Calculated properties

Si0.5Ge0.5(100)-(2×1), with one Cl on each dimer atom, surface Si atom (bonded to Cl and 2 Ge, and to F of the adsorbate; 1.2 Å below the adsorbate-free surface's top heavy atom) beside reacted F2 (split into 2 × F (on Si)), coverage 0.82 per nm²; HSE06 ΔSCF on r2SCAN+rVV10 geometries (remark: one random arrangement of the alloy; other products may be lower); Si 2p3/2 core ionization energy (relative to the vacuum level of the surface with no adsorbate, calibrated using one experimental peak) 107.21 eV; ΔEB(Si 2p3/2) relative to the substrate line 1.78 eV
Si(111), with one F on each top Si atom, surface Si atom (bonded to 3 Si, and to Cl of the adsorbate; 1.6 Å below the adsorbate-free surface's top heavy atom) beside reacted BCl3 (split into BCl2F (with F from the slab, with no bond to the surface) and Cl (on Si)), coverage 0.87 per nm²; PBEsol ΔSCF on r2SCAN+rVV10 geometries (remark: its lab check passed, but had no case like this; an idealized termination; other products may be lower); Si 2p3/2 core ionization energy (relative to the vacuum level of the surface with no adsorbate, calibrated using one experimental peak) 106.68 eV; ΔEB(Si 2p3/2) relative to the substrate line 0.62 eV
α-cristobalite SiO2(101) slab with a surface F density of 4.9 atoms/nm², surface Si atom (bonded to 3 O and F, and to N of the adsorbate; 1.5 Å below the adsorbate-free surface's top heavy atom) beside intact adsorbed Zr(NMe2)4, coverage 0.61 per nm²; PBEsol ΔSCF on r2SCAN+rVV10 geometries (remark: its lab check passed, but had no case like this; at best metastable, as a reacted form is lower); Si 2p3/2 core ionization energy (relative to the vacuum level of the surface with no adsorbate, calibrated using one experimental peak) 109.04 eV; ΔEB(Si 2p3/2) relative to the substrate line -0.46 eV